Calculated properties

Within PET-OMAD-S (machine-learned potential), PtV3Hf2 (R-3m) (ε = +1.5% along [0001], all other strain components zero) is found to have an E_strain of 3.066 meV/atom and a stress along the uniaxial loading direction (positive for tension) of 4.129 GPa. Zr8AgAuIn2 (C2/m) (+1% biaxial strain in the (001) plane) was studied in HISS+SOC (remark: doubtful), where its E_strain equals 1.591 meV/atom. Within PBEsol, BaSi2 (P4_332) ((001) plane strained biaxially by +2.4%, remaining dimensions unchanged) is found to have an E_strain of 10.85 meV/atom and a mean in-plane stress σ_∥ (positive = tensile) of 2.823 GPa. Rh2WMg (P4/mmm) (+1.5% isotropic strain within the (100) plane) was studied in r2SCAN+SOC (remark: doubtful), where its E_strain equals 6.274 meV/atom. Within PBEsol+D3, Sb2S2Te (R-3m) (+1.5% biaxial strain in the (0001) plane, other dimensions held) is found to have an E_strain of 4.749 meV/atom and a mean in-plane stress σ_∥ (positive = tensile) of 1.957 GPa. AlInTe3 (P2_1/m) (shear strain of +1.2% between the [010] and [001] directions) was studied in rVV10, where its E_strain equals 0.090 meV/atom and its shear component of the stress tensor equals 0.068 GPa. FrLuSe2 (R-3m) (+1.6% biaxial strain in the (10-10) plane, other dimensions held) was studied in PBEsol, where its E_strain equals 4.785 meV/atom and its mean in-plane stress σ_∥ (positive = tensile) equals 1.494 GPa. BiLi2NaI6 (R3) ((0001) plane strained biaxially by +3%, remaining dimensions unchanged) was studied in r²SCAN, where its E_strain equals 7.130 meV/atom and its mean in-plane stress σ_∥ (positive = tensile) equals 0.973 GPa. HfO2 (Pca21) (-2% biaxial strain in the (001) plane) was studied in PET-OMAD-S (machine-learned potential), where its E_strain equals 13.54 meV/atom and its mean in-plane stress σ_∥ (positive = tensile) equals -10.24 GPa. PbAt2 (P6_3mc) (ε = +2.4% along [11-20], all other strain components zero) was studied in r2SCAN+rVV10, where its E_strain equals 2.009 meV/atom and its stress along the uniaxial loading direction (positive for tension) equals 0.590 GPa. BiIn2Ni4Ti4Sb (I-4) (-0.5% isotropic strain within the (001) plane) was studied in PBEsol, where its E_strain equals 0.684 meV/atom and its mean in-plane stress σ_∥ (positive = tensile) equals -1.286 GPa. Within PBEsol, anosovite-type Ta3N5 (+2.25% isotropic strain within the (010) plane) is found to have an E_strain of 16.89 meV/atom and a mean in-plane stress σ_∥ (positive = tensile) of 9.342 GPa. Rh2O3(II)-type In2O3 (+4.5% isotropic strain within the (001) plane) was studied in MACE-MPA-0 (machine-learned potential), where its E_strain equals 39.40 meV/atom and its mean in-plane stress σ_∥ (positive = tensile) equals 10.34 GPa. chalcopyrite BeSiN2 (I-42d) (+1% isotropic strain within the (110) plane) was studied in r²SCAN, where its E_strain equals 2.820 meV/atom and its mean in-plane stress σ_∥ (positive = tensile) equals 5.710 GPa. Within rVV10, Te4Sb3AsCl4 (Cm) ((001) plane strained biaxially by -3%, remaining dimensions unchanged) is found to have an E_strain of 10.90 meV/atom and a mean in-plane stress σ_∥ (positive = tensile) of -2.036 GPa. Al5C3N (P63mc) (+1% biaxial strain in the (0001) plane) was studied in LDA, where its E_strain equals 2.866 meV/atom and its mean in-plane stress σ_∥ (positive = tensile) equals 4.348 GPa. Al2Ru (Fddd) ((100) plane strained biaxially by +1%, remaining dimensions unchanged) was studied in MACE-MPA-0 (machine-learned potential), where its E_strain equals 3.693 meV/atom and its mean in-plane stress σ_∥ (positive = tensile) equals 4.133 GPa. chalcopyrite CuAlS2 (I-42d) (+1.5% biaxial strain in the (110) plane) was studied in PET-OMAD-S (machine-learned potential), where its E_strain equals 3.815 meV/atom and its mean in-plane stress σ_∥ (positive = tensile) equals 2.218 GPa. ordered CdS0.4Se0.6 (R3m) (+0.5% isotropic strain within the (0001) plane) was studied in PET-OMat-S (machine-learned potential), where its E_strain equals 0.400 meV/atom and its mean in-plane stress σ_∥ (positive = tensile) equals 0.432 GPa. Within r²SCAN, ordered Mg0.5Zn0.5Se (R3m) (-3% isotropic strain within the (0001) plane) is found to have an E_strain of 15.67 meV/atom and a mean in-plane stress σ_∥ (positive = tensile) of -3.500 GPa. Within MACE-MPA-0 (machine-learned potential), Al2PSb (P-4m2) (+2% biaxial strain in the (110) plane, other dimensions held) is found to have an E_strain of 9.238 meV/atom and a mean in-plane stress σ_∥ (positive = tensile) of 2.836 GPa. PdCoGe4 (R-3m) (-3% isotropic strain within the (0001) plane) was studied in r2SCAN+rVV10 (remark: doubtful), where its E_strain equals 3.516 meV/atom. Within PBEsol+D3, delafossite AlAgO2 (R-3m) (shear strain of +4.5% between the [0001] and [11-20] directions) is found to have an E_strain of 0.233 meV/atom and a shear component of the stress tensor of 0.188 GPa. Within PET-MAD-S 1.6 (machine-learned potential), CuAgGeS2Te (Cm) (+3% biaxial strain in the (010) plane, other dimensions held) is found to have an E_strain of 16.12 meV/atom and a mean in-plane stress σ_∥ (positive = tensile) of 3.505 GPa.